Zn<sub>2</sub>SnO<sub>4</sub> (P<sub>4122</sub>) with 6.25% of the Zn sites occupied by Ge (1.5×10²¹ cm⁻³), periodically repeated neutral dopants, site with 4 O neighbors and point symmetry 2, r2SCAN lattice constants of the pristine host, no SOC by DFT (r2SCAN) (remark: not checked against measurements) => calculated energy gap of the pure host crystal 2.006 eV
P-4m2 InAlP<sub>2</sub> doped with 1.4×10^21 cm^-3 Se on P sites (6.25% substitution), long-range-ordered alloy, regularly spaced neutral dopants, constrained to the pristine r2SCAN cell, no SO coupling by LAK on r²SCAN geometries (remark: not checked against measurements) => calculated energy gap of the pure host crystal 2.322 eV
hexagonal 2H-WSe<sub>2</sub> (P63/mmc) with Se sites 1% occupied by Sb (3.2×10²⁰ dopants/cm³), layered bulk crystal, periodic neutral dopants, pristine r2SCAN+rVV10 cell, no SOC by TASK on r²SCAN+rVV10 geometries (remark: not checked against measurements) => calculated energy gap of the pure host crystal 1.395 eV
Se-substituted 4H-SiC (P63mc, 6.25% of C atoms replaced, dopant density 3.0×10²¹ cm⁻³), ordered neutral h-site dopants, 4 Si neighbors, undoped-host lattice (r2SCAN), site sym. 3m, w/o SOC by LAK on r²SCAN geometries (remark: not checked against measurements) => calculated energy gap of the pure host crystal 3.008 eV
bulk AlP (F-43m) in which Si substitutes for 6.25% of the P (N_Si = 1.5×10²¹ cm⁻³), regularly spaced neutral dopants, constrained to the pristine r2SCAN cell, no SO coupling by DFT (r2SCAN) (remark: not checked against measurements) => calculated energy gap of the pure host crystal 1.933 eV
cubic BN (F-43m) doped with Cd on 6.25% of the B sites (5.3×10²¹ cm⁻³), regularly spaced neutral dopants, constrained to the pristine r2SCAN cell, no SO coupling by HSE06 on r²SCAN geometries (remark: not checked against measurements) => calculated energy gap of the pure host crystal 5.787 eV
GaAs (F-43m) with Sb on 3.12% of the As sites (6.9×10²⁰ cm⁻³), periodic array of neutral dopants, at the undoped r2SCAN lattice, no spin-orbit coupling by TASK on r²SCAN geometries (remark: not checked against measurements) => calculated energy gap of the pure host crystal 1.550 eV, calculated doped-supercell band gap (filled to empty bands, sampled k-points) 1.518 eV
HfS<sub>2</sub>, P-3m1 phase, with 5.56% of S replaced by As (1.7 × 10^21 cm^-3), layered bulk crystal, periodic neutral dopants, pristine r2SCAN+rVV10 cell, no SOC by HSE06 on r²SCAN+rVV10 geometries (remark: not checked against measurements) => calculated energy gap of the pure host crystal 1.851 eV, calculated doped-supercell band gap (filled to empty bands, sampled k-points) 0.401 eV
Mo-doped MgZnO<sub>2</sub> (Pmc2₁), 6.25% Mo_Zn, 1.3×10²¹ cm⁻³, ordered alloy, periodic array of neutral dopants, at the undoped r2SCAN lattice, site symmetry 1, no spin-orbit coupling by LAK on r²SCAN geometries (remark: not checked against measurements) => calculated energy gap of the pure host crystal 2.852 eV
Zn2SnO4 (P4122) with In on 12.5% of the Zn sites (3.1×10²¹ cm⁻³), periodic array of neutral dopants, site beside 4 O, at the undoped r2SCAN lattice, site symmetry 2, no spin-orbit coupling by HSE06 on r²SCAN geometries (remark: not checked against measurements) => calculated energy gap of the pure host crystal 3.228 eV
heavily doped CdTe (F-43m) with 1.56% substitution of Te by Sb ([Sb] = 2.3×10²⁰ cm⁻³), periodically arranged neutral impurities, cell dimensions from r2SCAN+rVV10 for the undoped crystal, no spin-orbit interaction by LAK on r²SCAN geometries (remark: not checked against measurements) => calculated energy gap of the pure host crystal 1.410 eV
Te-doped GaAlAs<sub>2</sub> (P-4m2, 1.56% of As sites substituted, 3.4×10²⁰ cm⁻³), long-range-ordered alloy, regularly spaced neutral dopants, constrained to the pristine r2SCAN cell, no SO coupling by LAK on r²SCAN geometries (remark: not checked against measurements) => calculated energy gap of the pure host crystal 1.812 eV
heavily doped GaSb (F-43m) with 3.12% substitution of Ga by Tl ([Tl] = 5.5×10²⁰ cm⁻³), periodically arranged neutral impurities, cell dimensions from r2SCAN+rVV10 for the undoped crystal, no spin-orbit interaction by TASK on r²SCAN geometries (remark: not checked against measurements) => calculated energy gap of the pure host crystal 0.891 eV, calculated doped-supercell band gap (filled to empty bands, sampled k-points) 0.853 eV
heavily doped GaP (F-43m) with 3.12% substitution of Ga by C ([C] = 7.7×10²⁰ cm⁻³), regularly spaced neutral dopants, constrained to the pristine r2SCAN cell, no SO coupling by LAK on r²SCAN geometries (remark: not checked against measurements) => calculated energy gap of the pure host crystal 2.245 eV
chlorine-doped cubic-phase ZnS (F-43m) (Cl on 1.56% of S sites, 4.0×10²⁰ Cl atoms per cm³), regularly spaced neutral dopants, constrained to the pristine r2SCAN cell, no SO coupling by DFT (r2SCAN) (remark: not checked against measurements) => calculated energy gap of the pure host crystal 2.704 eV
hexagonal 2H-WSe<sub>2</sub> (P63/mmc) with W sites 3.12% occupied by Re (5.0×10²⁰ dopants/cm³), bulk layered material, dopants in the neutral charge state, periodically repeated, pristine-host r2SCAN+rVV10 cell, C2v (mm2) point symmetry at the dopant site, without SOC by TASK on r²SCAN+rVV10 geometries (remark: not checked against measurements) => calculated energy gap of the pure host crystal 1.395 eV
hexagonal 2H-MoS<sub>2</sub> (P63/mmc) with S sites 2.08% occupied by Te (7.7×10²⁰ dopants/cm³), layered bulk crystal, periodic neutral dopants, pristine r2SCAN+rVV10 cell, no SOC by TASK on r²SCAN+rVV10 geometries (remark: not checked against measurements; the band edge that is followed isn't the host's outermost in this method) => calculated energy gap of the pure host crystal 1.225 eV
bulk AlAs (F-43m) in which Sn substitutes for 6.25% of the Al (N_Sn = 1.4×10²¹ cm⁻³), regularly spaced neutral dopants, constrained to the pristine r2SCAN cell, no SO coupling by TASK on r²SCAN geometries (remark: not checked against measurements) => calculated energy gap of the pure host crystal 2.451 eV
2H-WSe2 (P63/mmc) with Si on 2.08% of the Se sites (6.7×10²⁰ cm⁻³), bulk layered crystal, periodic array of neutral dopants, at the undoped r2SCAN+rVV10 lattice, no spin-orbit coupling by HSE06 on r²SCAN+rVV10 geometries (remark: not checked against measurements) => calculated energy gap of the pure host crystal 1.497 eV
Cd-doped 3C-SiC (F-43m) with 3.12% of the Si sites substituted (1.5×10²¹ cm⁻³), regularly spaced neutral dopants, constrained to the pristine r2SCAN cell, no SO coupling by HSE06 on r²SCAN geometries (remark: not checked against measurements) => calculated energy gap of the pure host crystal 2.223 eV
ZnO (hexagonal, P63mc) with 6.25% Ge occupancy on the Zn site (2.6×10²¹ cm⁻³), supercell with periodic neutral dopants, lattice constants from r2SCAN for the undoped host, m site, no spin-orbit by HSE06 on r²SCAN geometries (remark: not checked against measurements) => calculated energy gap of the pure host crystal 2.514 eV, calculated doped-supercell band gap (filled to empty bands, sampled k-points) 2.005 eV
heavily doped InSb (F-43m) with 3.12% substitution of In by Tl ([Tl] = 4.5×10²⁰ cm⁻³), periodically arranged neutral impurities, cell dimensions from r2SCAN+rVV10 for the undoped crystal, no spin-orbit interaction by LAK on r²SCAN geometries (remark: not checked against measurements) => calculated energy gap of the pure host crystal 0.346 eV, calculated doped-supercell band gap (filled to empty bands, sampled k-points) 0.275 eV